[HSE06+D3] C4H10NO5Re (Pca2_1, #29), at 0.5 GPa: calculated electronic band gap = 5.3 eV
[PBEsol+DMFT] FeCo8 (I4/mmm, #139), uniaxial strain ∥ [100]: -1.6%: calculated electronic band gap = 0.0 eV
[HSE] TiN (I4/mmm): calculated electronic band gap = 0.0 eV; vs experimental value: TiN (phase not stated): band gap = 0 eV (metallic, no gap)
[WC] Ag2CoAl3 (P3m1, #156): calculated electronic band gap = 0.0 eV